Calculated properties

Formula	Case	Method	Remark	Result
disordered RuO2 layer on Ru(0001), with 3.8 OH per nm² (a model of ruthenium's native oxide), carrying the product of O-H* + RuO4 → O-RuO3(OH)*	reaction RuO3(OH)* + H2 → RuHO2(OH)2*, 1.57 nm² cell, gas at 10 Pa	transition-state theory on r2SCAN+rVV10	not checked against measurements; its electronic state is in doubt; one patch of a glass that a learned potential made; the product can fall back, so it assumes a further step that takes 1 s; the reference surface relaxed to a lower form; the surface rearranged as it relaxed; with estimated vibrations	log10 of net reaction events per site per second at 150 °C, disregarding competing reactions -9.6; log10 of net reaction events per site per second at 250 °C, disregarding competing reactions -8.2; log10 of net reaction events per site per second at 350 °C, disregarding competing reactions -8.4; log10 of net reaction events per site per second at 450 °C, disregarding competing reactions -8.7
amorphous HfO2 with 6.7 OH per nm²	reaction O-H* + HfCp(OMe)3 → O-Hf(OMe)3* + CpH (HfCp(OMe)3 = (cyclopentadienyl)trimethoxohafnium) at a full inhibitor layer of (dimethylamino)trimethylsilane (bound by SiMe3(NMe2) + H* → SiC3H9* + C2H7N; 2.5 per nm²), less one molecule per cell,, 1.19 nm² cell, gas at 10 Pa	transition-state theory on rev-vdW-DF2//r2SCAN+rVV10	not checked against measurements; one patch of a glass that a learned potential made; with estimated vibrations	log10 of net reaction events per site per second at 150 °C, disregarding competing reactions -4.2; log10 of net reaction events per site per second at 250 °C, disregarding competing reactions -4.8; log10 of net reaction events per site per second at 350 °C, disregarding competing reactions -5.2
amorphous MoO3 with 4.1 × 10¹⁴ OH/cm² (model of Mo native oxide)	reaction O-H* + Mo(C6H6)2 → O-Mo(C6H6)(C6H6·H)*, 1.46 nm² surface unit cell, gas-phase pressure of 10 Pa	transition-state theory on HSE06-D3(BJ)//r2SCAN+rVV10	r2SCAN+rVV10 missed its lab check on sticking probabilities; a higher saddle may lie on the way; a lower path may exist; a structure isn't fully relaxed; an unconfirmed saddle; an upper limit; one patch of a glass that a learned potential made; the product can fall back, so it assumes a further step that takes 1 s; with estimated vibrations	log10 of net reaction events per site per second at 150 °C, disregarding competing reactions -0.9; log10 of net reaction events per site per second at 250 °C, disregarding competing reactions 0.5; log10 of net reaction events per site per second at 350 °C, disregarding competing reactions 0.6; log10 of net reaction events per site per second at 450 °C, disregarding competing reactions 0.6
Si(110), with one H on each top Si atom	reaction Si-H* + Hf(NEtMe)4 → Si-Hf(NEtMe)3* + HNEtMe (Hf(NEtMe)4 = tetrakis(ethylmethylamido)hafnium), 1.25 nm² cell, gas at 10 Pa	transition-state theory on ωB97M-V//r2SCAN+rVV10	r2SCAN+rVV10 missed its lab check on sticking probabilities; a higher saddle may lie on the way; crowded by its periodic images	log10 of net reaction events per site per second at 150 °C, disregarding competing reactions -4.7; log10 of net reaction events per site per second at 250 °C, disregarding competing reactions -4.3; log10 of net reaction events per site per second at 350 °C, disregarding competing reactions -4.1; log10 of net reaction events per site per second at 450 °C, disregarding competing reactions -3.9
Si0.5Ge0.5(100), with OH on each dimer's Si and H on its Ge, on alternate sides of the row	reaction O-H* + Hf(NMe2)4 → O-Hf(NMe2)3* + HNMe2 (Hf(NMe2)4 = tetrakis(dimethylamido)hafnium), 1.22 nm² cell, gas at 10 Pa	transition-state theory on HSE06-D3(BJ)//r2SCAN+rVV10	r2SCAN+rVV10 missed its lab check on sticking probabilities; an upper limit; no saddle was found; one random arrangement of the alloy	log10 of net reaction events per site per second at 150 °C, disregarding competing reactions 4.1; log10 of net reaction events per site per second at 250 °C, disregarding competing reactions 4.1; log10 of net reaction events per site per second at 350 °C, disregarding competing reactions 4.0; log10 of net reaction events per site per second at 450 °C, disregarding competing reactions 4.0
native oxide of tungsten, modeled as amorphous WO3 with 4.1 OH per nm²	reaction C5H13O3Si* + H* → C5H14O3Si at a full inhibitor layer of trimethoxy(propyl)silane (bound by Si(nPr)(OMe)3 + H* → SiC5H13O2* + CH4O; 2.0 per nm²), surface cell area 1.46 nm²	transition-state theory on optB88-vdW//r2SCAN+rVV10	r2SCAN+rVV10 missed its lab check on layers' densities and losses; one patch of a glass that a learned potential made; other bonds change too; the reference surface relaxed to a lower form	log10 of net reaction events per site per second at 150 °C, disregarding competing reactions -10.2; log10 of net reaction events per site per second at 250 °C, disregarding competing reactions -4.6; log10 of net reaction events per site per second at 350 °C, disregarding competing reactions -1.5; log10 of net reaction events per site per second at 450 °C, disregarding competing reactions 0.5
clean TiN(100)	reaction RuCpEt(CO)2 → Ru(C5H5)(CO)2* + Et* (RuCpEt(CO)2 = dicarbonyl(cyclopentadienyl)(ethyl)ruthenium) at a full inhibitor layer of acetic acid (bound by AcOH → C2H3O2* + ½ H2; 5.6 per nm²), less one molecule per cell,, 1.78 nm² surface unit cell, gas-phase pressure of 10 Pa	transition-state theory on optB88-vdW//r2SCAN+rVV10	not checked against measurements; the product can fall back, so it assumes a further step that takes 1 s; with estimated vibrations	log10 of net reaction events per site per second at 150 °C, disregarding competing reactions -10.8; log10 of net reaction events per site per second at 250 °C, disregarding competing reactions -10.6; log10 of net reaction events per site per second at 350 °C, disregarding competing reactions -11.3
amorphous SiO2 with 4.1 OH per 100 Å² of surface	reaction AlH3(NMe3) → AlH3* + NMe3 (AlH3(NMe3) = trihydrido(trimethylamine)aluminium) at a full inhibitor layer of (dimethylamino)trimethylsilane (bound by SiMe3(NMe2) + H* → SiC3H9* + C2H7N; 2.8 per nm²), 1.45 nm² surface unit cell, gas-phase pressure of 10 Pa	transition-state theory on rev-vdW-DF2//r2SCAN+rVV10	not checked against measurements; from a constrained structure, not a true saddle; one patch of a glass that a learned potential made; the products lie above the transition state; the slab has a lower form; with estimated vibrations	log10 of net reaction events per site per second at 150 °C, disregarding competing reactions -3.5; log10 of net reaction events per site per second at 250 °C, disregarding competing reactions -2.3; log10 of net reaction events per site per second at 350 °C, disregarding competing reactions -1.6
clean ruthenium (0001) surface	reaction Al(iBu)3 → Al(iBu)2* + iBu* (Al(iBu)3 = triisobutylaluminium) at a full inhibitor layer of aniline (bound by aniline → C6H6N* + ½ H2; 1.9 per nm²), 1.57 nm² surface unit cell, gas-phase pressure of 10 Pa	transition-state theory on rev-vdW-DF2//r2SCAN+rVV10	not checked against measurements; an unconfirmed saddle; the product can fall back, so it assumes a further step that takes 1 s; with estimated vibrations	log10 of net reaction events per site per second at 150 °C, disregarding competing reactions -9.6; log10 of net reaction events per site per second at 250 °C, disregarding competing reactions -7.7; log10 of net reaction events per site per second at 350 °C, disregarding competing reactions -7.4
clean copper (111) surface	reaction MoO2(acac)2 → MoO(acac)2* + O* (MoO2(acac)2 = bis(acetylacetonato)dioxomolybdenum), 1.48 nm² surface unit cell, gas-phase pressure of 10 Pa	transition-state theory on r2SCAN+rVV10	this method missed its lab check on sticking probabilities; the path was followed in a higher electronic state; the product can fall back, so it assumes a further step that takes 1 s; with estimated vibrations	log10 of net reaction events per site per second at 150 °C, disregarding competing reactions -11.9; log10 of net reaction events per site per second at 250 °C, disregarding competing reactions -9.9; log10 of net reaction events per site per second at 350 °C, disregarding competing reactions -8.6; log10 of net reaction events per site per second at 450 °C, disregarding competing reactions -8.0
bare Ge(100), with buckled dimers (p(2×2))	reaction Ge2H6 → GeH2(GeH3)* + H*, 1.28 nm² cell, gas at 10 Pa	transition-state theory on rev-vdW-DF2//r2SCAN+rVV10	this method missed its lab check on sticking probabilities; a lower path may exist; the product can fall back, so it assumes a further step that takes 1 s	log10 of net reaction events per site per second at 150 °C, disregarding competing reactions 0.2; log10 of net reaction events per site per second at 250 °C, disregarding competing reactions -0.3; log10 of net reaction events per site per second at 350 °C, disregarding competing reactions -2.0; log10 of net reaction events per site per second at 450 °C, disregarding competing reactions -3.4
hydroxylated rutile SnO2(110), with 4.7 terminal OH and 4.7 bridging OH per nm²	reaction O-H* + MoO2Cl2 → O-MoO2Cl* + HCl at a full inhibitor layer of (dimethylamino)trimethylsilane (bound by SiMe3(NMe2) + H* → SiC3H9* + C2H7N; 2.3 per nm²), 1.29 nm² surface unit cell, gas-phase pressure of 10 Pa	transition-state theory on rev-vdW-DF2//r2SCAN+rVV10	not checked against measurements; from a constrained structure, not a true saddle; sensitive to the slab's thickness; the products lie above the transition state; with estimated vibrations	log10 of net reaction events per site per second at 250 °C, disregarding competing reactions -8.3; log10 of net reaction events per site per second at 400 °C, disregarding competing reactions -5.9; log10 of net reaction events per site per second at 550 °C, disregarding competing reactions -4.5
clean tungsten (110) surface	reaction Hf(NMe2)4 → C8H23HfN4* + H* (by C-H scission; Hf(NMe2)4 = tetrakis(dimethylamido)hafnium) at a full inhibitor layer of (tert-butyl)(dimethylamino)dimethylsilane (bound by SiMe2(tBu)(NMe2) → SiC8H20N* + ½ H2; 2.0 per nm²), less one molecule per cell,, 1.48 nm² surface unit cell, gas-phase pressure of 10 Pa	transition-state theory on rev-vdW-DF2//r2SCAN+rVV10	not checked against measurements; an unconfirmed saddle; with estimated vibrations	log10 of net reaction events per site per second at 150 °C, disregarding competing reactions -1.1; log10 of net reaction events per site per second at 250 °C, disregarding competing reactions -2.2; log10 of net reaction events per site per second at 350 °C, disregarding competing reactions -2.9
amorphous Al2O3 with 7.2 OH per 100 Å² of surface	reaction [C6H6N]* + WOCl4 → Cl* + [C6H6N]WOCl3 at a full inhibitor layer of aniline (bound by aniline + OH* → C6H6N* + H2O; 4.5 per nm²), less one molecule per cell,, 1.11 nm² surface unit cell, gas-phase pressure of 10 Pa	transition-state theory on rev-vdW-DF2//r2SCAN+rVV10	not checked against measurements; from a constrained structure, not a true saddle; one patch of a glass that a learned potential made; the slab has a lower form; with estimated vibrations	log10 of net reaction events per site per second at 250 °C, disregarding competing reactions -5.0; log10 of net reaction events per site per second at 400 °C, disregarding competing reactions -4.1; log10 of net reaction events per site per second at 550 °C, disregarding competing reactions -3.4
wurtzite CoO(0001) with 5.7 bridging OH per nm² (a model of cobalt's native oxide), carrying the product of Ru(dmbd)(CO)3 → Ru(dmbd)(CO)2* + CO	reaction Ru(dmbd)(CO)2* + H2 → Ru(dmbd)(CO)2(H2) (which leaves the surface), 1.40 nm² surface unit cell, gas-phase pressure of 10 Pa	transition-state theory on r2SCAN+rVV10	not checked against measurements; other bonds change too	log10 of net reaction events per site per second at 150 °C, disregarding competing reactions -10.3; log10 of net reaction events per site per second at 250 °C, disregarding competing reactions -7.2; log10 of net reaction events per site per second at 350 °C, disregarding competing reactions -5.4; log10 of net reaction events per site per second at 450 °C, disregarding competing reactions -4.1
Cu2O(100) with 5.6 bridging OH per nm² (a model of copper's native oxide), carrying the product of O-H* + Mo(MeCp)(CO)2(NO) → O-Mo(CO)2(NO)* + MeCpH	reaction Mo(CO)2(NO)* + H2 → MoH(CO)2(NO)* + H* (with that H on an atom that held the fragment), 1.43 nm² surface unit cell, gas-phase pressure of 10 Pa	transition-state theory on HSE06-D3(BJ)//r2SCAN+rVV10	not checked against measurements; the product can fall back, so it assumes a further step that takes 1 s	log10 of net reaction events per site per second at 150 °C, disregarding competing reactions -8.1; log10 of net reaction events per site per second at 250 °C, disregarding competing reactions -8.5; log10 of net reaction events per site per second at 350 °C, disregarding competing reactions -8.8; log10 of net reaction events per site per second at 450 °C, disregarding competing reactions -9.0
clean platinum (111) surface	reaction [C5H4N]* + Hf(NMe2)4 → NMe2* + [C5H4N]Hf(NMe2)3* (Hf(NMe2)4 = tetrakis(dimethylamido)hafnium) at a full inhibitor layer of pyridine (bound by pyridine → C5H4N* + ½ H2; 4.2 per nm²), 1.67 nm² surface unit cell, gas-phase pressure of 10 Pa	transition-state theory on r2SCAN+rVV10	not checked against measurements; from a constrained structure, not a true saddle; the final products' energy is unknown; with estimated vibrations	log10 of net reaction events per site per second at 150 °C, disregarding competing reactions -37.0; log10 of net reaction events per site per second at 250 °C, disregarding competing reactions -31.4; log10 of net reaction events per site per second at 350 °C, disregarding competing reactions -27.5
bare TiC(100)	reaction RuO4 → RuO3* + O*, 1.21 nm² cell, gas at 10 Pa	transition-state theory on r2SCAN+rVV10	this method missed its lab check on sticking probabilities; a structure isn't fully relaxed; with estimated vibrations	log10 of net reaction events per site per second at 150 °C, disregarding competing reactions 0.4; log10 of net reaction events per site per second at 250 °C, disregarding competing reactions 2.8; log10 of net reaction events per site per second at 350 °C, disregarding competing reactions 4.0; log10 of net reaction events per site per second at 450 °C, disregarding competing reactions 4.2
amorphous Si3N4 with 4.3 NH2 and 4.3 NH per nm², carrying the product of RuCpEt(CO)2 → RuC9H10O2* (with new covalent bonds)	reaction Ru(C5H5)Et(CO)2* + H2 → RuHEt(CO)2* + CpH, 1.16 nm² surface unit cell, gas-phase pressure of 10 Pa	transition-state theory on rev-vdW-DF2//r2SCAN+rVV10	not checked against measurements; its edge-sharing tetrahedra may be unusually reactive; one patch of a glass that a learned potential made; the reference surface relaxed to a lower form; the slab has a lower form	log10 of net reaction events per site per second at 150 °C, disregarding competing reactions -16.8; log10 of net reaction events per site per second at 250 °C, disregarding competing reactions -13.0; log10 of net reaction events per site per second at 350 °C, disregarding competing reactions -10.4; log10 of net reaction events per site per second at 450 °C, disregarding competing reactions -8.5
bare Rh(111)	reaction Ru(EtCp)2 → Ru(EtCp)* + EtCp* (Ru(EtCp)2 = bis(ethylcyclopentadienyl)ruthenium) at a full inhibitor layer of (dimethylamino)trimethylsilane (bound by SiMe3(NMe2) → SiC5H14N* + ½ H2; 2.0 per nm²), less one molecule per cell,, 0.99 nm² cell, gas at 10 Pa	transition-state theory on rev-vdW-DF2//r2SCAN+rVV10	not checked against measurements; crowded by its periodic images; from a constrained structure, not a true saddle; its electronic state is in doubt; r2SCAN+rVV10's magnetism here may be an artefact; with estimated vibrations	log10 of net reaction events per site per second at 150 °C, disregarding competing reactions -3.4; log10 of net reaction events per site per second at 250 °C, disregarding competing reactions -3.0; log10 of net reaction events per site per second at 350 °C, disregarding competing reactions -2.8
Mo(110) + (2×1)-O(3-fold hollow) at θ = 1/2	reaction HfCl4 → HfCl3* + Cl* at a full inhibitor layer of aniline (bound by aniline → C6H6N* + ½ H2; 3.9 per nm²), less one molecule per cell,, 1.82 nm² surface unit cell, gas-phase pressure of 10 Pa	transition-state theory on optB88-vdW//r2SCAN+rVV10	not checked against measurements; from a constrained structure, not a true saddle; the product can fall back, so it assumes a further step that takes 1 s; the top may be a constrained point on the way into the layer; with estimated vibrations	log10 of net reaction events per site per second at 150 °C, disregarding competing reactions -1.7; log10 of net reaction events per site per second at 250 °C, disregarding competing reactions -3.9; log10 of net reaction events per site per second at 350 °C, disregarding competing reactions -5.5
hydroxylated (0001) surface of wurtzite ZnO with 5.6 bridging OH groups per nm²	reaction [C6H5N]H* + Hf(NMe2)4 → [C6H5N]Hf(NMe2)3* + HNMe2 (Hf(NMe2)4 = tetrakis(dimethylamido)hafnium) at a full inhibitor layer of aniline (bound by aniline + OH* → C6H6N* + H2O; 4.9 per nm²), 1.44 nm² surface unit cell, gas-phase pressure of 10 Pa	transition-state theory on HSE06-D3(BJ)//r2SCAN+rVV10	not checked against measurements; from a constrained structure, not a true saddle; the final products' energy is unknown; the polar slab has an unscreened field; with estimated vibrations	log10 of net reaction events per site per second at 150 °C, disregarding competing reactions -91.9; log10 of net reaction events per site per second at 250 °C, disregarding competing reactions -75.8; log10 of net reaction events per site per second at 350 °C, disregarding competing reactions -64.8
bare W-terminated WC(0001)	reaction HfCl4 → HfCl3* + Cl* at a full inhibitor layer of aniline (bound by aniline → C6H6N* + ½ H2; 3.4 per nm²), 0.88 nm² surface unit cell, gas-phase pressure of 10 Pa	transition-state theory on r2SCAN+rVV10	not checked against measurements; the inhibitors move aside, over an unknown barrier; the layer has a lower form; with estimated vibrations	log10 of net reaction events per site per second at 150 °C, disregarding competing reactions -4.0; log10 of net reaction events per site per second at 250 °C, disregarding competing reactions -3.4; log10 of net reaction events per site per second at 350 °C, disregarding competing reactions -2.9